Calculated properties

| Crystal | Symmetry | Case | Theory | Result |
|---|---|---|---|---|
| BaZnOTe | P63mc | - | GGA-PBEsol | lowest ω_opt(Γ) (< 0 if imaginary) 41.52 cm⁻¹; direction-averaged optical dielectric constant 6.325; lattice thermal conductivity at room temperature, averaged over x, y and z 4.305 W/m-K; κ_lat ⊥ c at room temperature 5.409 W/m-K; lattice contribution to the c-axis thermal conductivity at room temperature 2.098 W/m-K; directionally averaged lattice thermal conductivity at room temperature without isotope scattering 4.362 W/m-K |
| Hf₃C₂ | R3m, No. 160 | - | optB88-vdW | average DOS within approximately ±0.2 eV of the Fermi level 0.628 states/eV per atom |
| CdPb₃Te₄ | Pmmm, No. 47 | under biaxial strain of +1% in the (001) plane | GGA-PBEsol | lowest ω_opt(Γ) (< 0 if imaginary) -40.27 cm⁻¹ |
| Cu₂BeSiTe₄ | I4̄, No. 82 | - | PET-OMat-S (machine-learned potential) | heat of formation -0.16 eV per atom |